Calculated properties

NiCu4Au3 in I4/mmm / r2SCAN / volume-specific absorption cross-section σ_abs/V of a small sphere in H₂O (400–700 nm) 22 μm²/μm³ / volume-specific absorption cross-section σ_abs/V of a small sphere in H₂O (700–1350 nm) 3.4 μm²/μm³
PrNiIn in P-62m / r2SCAN / volume-specific absorption cross-section σ_abs/V of a small sphere in H₂O (400–700 nm) 15 μm²/μm³ / volume-specific absorption cross-section σ_abs/V of a small sphere in H₂O (700–1350 nm) 5.6 μm²/μm³
Mn2IrGa in P4/mmm / r2SCAN / volume-specific absorption cross-section σ_abs/V of a small sphere in H₂O (400–700 nm) 12 μm²/μm³ / volume-specific absorption cross-section σ_abs/V of a small sphere in H₂O (700–1350 nm) 5.1 μm²/μm³
Ta14WMo in P4/mmm / r2SCAN / volume-specific absorption cross-section σ_abs/V of a small sphere in H₂O (400–700 nm) 16 μm²/μm³ / volume-specific absorption cross-section σ_abs/V of a small sphere in H₂O (700–1350 nm) 5.2 μm²/μm³
Ni5Pt in P-62m / r2SCAN / volume-specific absorption cross-section σ_abs/V of a small sphere in H₂O (400–700 nm) 13 μm²/μm³ / volume-specific absorption cross-section σ_abs/V of a small sphere in H₂O (700–1350 nm) 3.3 μm²/μm³
NbWIr2 in Pmmm / r2SCAN / volume-specific absorption cross-section σ_abs/V of a small sphere in H₂O (400–700 nm) 8.5 μm²/μm³ / volume-specific absorption cross-section σ_abs/V of a small sphere in H₂O (700–1350 nm) 5.8 μm²/μm³
HfSi2 in P6_222 / r2SCAN / volume-specific absorption cross-section σ_abs/V of a small sphere in H₂O (400–700 nm) 10 μm²/μm³ / volume-specific absorption cross-section σ_abs/V of a small sphere in H₂O (700–1350 nm) 5.9 μm²/μm³
CaNiCu2 in R-3m / r2SCAN / volume-specific absorption cross-section σ_abs/V of a small sphere in H₂O (400–700 nm) 20 μm²/μm³ / volume-specific absorption cross-section σ_abs/V of a small sphere in H₂O (700–1350 nm) 5.8 μm²/μm³